First-principles data

With r²SCAN, we obtain for DyGa3Ru (Pm-3m) a Ru–Ga nearest-neighbor distance of 2.65 Å and a Dy–Ga nearest-neighbor distance of 2.94 Å.
Calculations on NiO3Te (Pnma) with r²SCAN+U yield a Te–O nearest-neighbor distance of 1.91 Å and a Ni–O nearest-neighbor distance of 2.08 Å.
With r²SCAN, we obtain for GaInMoO6 (P42nm) a Mo–O nearest-neighbor distance of 1.87 Å, a Ga–O nearest-neighbor distance of 1.97 Å and an In–O nearest-neighbor distance of 2.12 Å.
Calculations on Ca3Co4P4 (I-43m) with r²SCAN yield a Co–P nearest-neighbor distance of 2.18 Å and a Ca–P nearest-neighbor distance of 2.85 Å.
With r²SCAN+rVV10, we obtain for C13H9Cl2N5O2S (P-1) a H–N nearest-neighbor distance of 1.03 Å, a C–H nearest-neighbor distance of 1.08 Å, a nearest-neighbour N–N distance of 1.29 Å, a C–N nearest-neighbor distance of 1.31 Å, a nearest-neighbour C–C distance of 1.38 Å and an O–S nearest-neighbor distance of 1.43 Å.
Calculations on ZrMn5Ga7 (Imm2) with r²SCAN yield a Mn–Ga nearest-neighbor distance of 2.50 Å and a Zr–Ga nearest-neighbor distance of 2.88 Å.
Calculations on Pt2RhSc3 (Cmmm) with r²SCAN yield a Sc–Rh nearest-neighbor distance of 2.79 Å and a Sc–Pt nearest-neighbor distance of 2.82 Å.
With r²SCAN+U, we obtain for Fe3NaO12V3 (P1) a V–O nearest-neighbor distance of 1.62 Å, a Fe–O nearest-neighbor distance of 1.87 Å and a Na–O nearest-neighbor distance of 2.26 Å.
Calculations on F4Li2Pd (P21/c) with r²SCAN yield a Li–F nearest-neighbor distance of 1.95 Å and a Pd–F nearest-neighbor distance of 1.98 Å.
With r²SCAN+rVV10, we obtain for Cl5GeRbSr (C2/c) a Ge–Cl nearest-neighbor distance of 2.38 Å, a Sr–Cl nearest-neighbor distance of 2.81 Å and a Rb–Cl nearest-neighbor distance of 3.20 Å.
With r²SCAN, we obtain for H2Hg3K2O10V2 (C2/m) an O–H nearest-neighbor distance of 1.00 Å, a V–O nearest-neighbor distance of 1.67 Å, a Hg–O nearest-neighbor distance of 2.00 Å and a K–O nearest-neighbor distance of 2.71 Å.
Calculations on BaGe2Pt2 (C2/c) with r²SCAN yield a Pt–Ge nearest-neighbor distance of 2.41 Å and a Ba–Ge nearest-neighbor distance of 3.45 Å.
Calculations on KTlS4 (P1) with r²SCAN+rVV10 yield a nearest-neighbour S–S distance of 2.05 Å, a Tl–S nearest-neighbor distance of 3.15 Å and a K–S nearest-neighbor distance of 3.25 Å.
Calculations on LaCu8Zn4 (I4/mmm) with r²SCAN yield a nearest-neighbour Zn–Zn distance of 2.42 Å, a nearest-neighbour Cu–Cu distance of 2.46 Å, a Cu–Zn nearest-neighbor distance of 2.49 Å and a La–Cu nearest-neighbor distance of 3.13 Å.
With r²SCAN, we obtain for Rb3ScNb2O8 (P-3m1) a Nb–O nearest-neighbor distance of 1.79 Å, a Sc–O nearest-neighbor distance of 2.13 Å and a Rb–O nearest-neighbor distance of 2.67 Å.
Calculations on ZnZr2 (I4/mcm) with r²SCAN yield a nearest-neighbour Zn–Zn distance of 2.43 Å and a Zr–Zn nearest-neighbor distance of 2.93 Å.
Calculations on Cu2NbNdO8Sr2 (I4/mcm) with r²SCAN+U yield a Cu–O nearest-neighbor distance of 1.95 Å, a Nb–O nearest-neighbor distance of 1.95 Å, a Nd–O nearest-neighbor distance of 2.47 Å and a Sr–O nearest-neighbor distance of 2.74 Å.
With r²SCAN+rVV10, we obtain for C7H4N4S (P21/c) a H–N nearest-neighbor distance of 1.05 Å, a C–H nearest-neighbor distance of 1.08 Å, a C–N nearest-neighbor distance of 1.16 Å, a nearest-neighbour N–N distance of 1.29 Å, a nearest-neighbour C–C distance of 1.37 Å and a C–S nearest-neighbor distance of 1.70 Å.
With r²SCAN, we obtain for AlAu4Mg3Sr2 (P-4m2) a Mg–Au nearest-neighbor distance of 2.65 Å, an Au–Al nearest-neighbor distance of 2.66 Å and a Sr–Au nearest-neighbor distance of 3.43 Å.
Calculations on CsAgBrF (P63mc) with r²SCAN+rVV10 yield an Ag–F nearest-neighbor distance of 2.25 Å, an Ag–Br nearest-neighbor distance of 2.72 Å and a Cs–F nearest-neighbor distance of 2.78 Å.
Calculations on AuBa8Sn2 (C2/m) with r²SCAN yield a Ba–Au nearest-neighbor distance of 3.46 Å and a Ba–Sn nearest-neighbor distance of 3.53 Å.
Calculations on AsSSn3Te (P21/m) with r²SCAN+rVV10 yield a Sn–S nearest-neighbor distance of 2.60 Å, a Sn–As nearest-neighbor distance of 2.72 Å and a Sn–Te nearest-neighbor distance of 3.12 Å.
With r²SCAN+rVV10, we obtain for F7PbV (P-1) a V–F nearest-neighbor distance of 1.76 Å and a Pb–F nearest-neighbor distance of 2.29 Å.
With r²SCAN+U, we obtain for Fe2O5P (Pnma) a P–O nearest-neighbor distance of 1.52 Å and a Fe–O nearest-neighbor distance of 1.88 Å.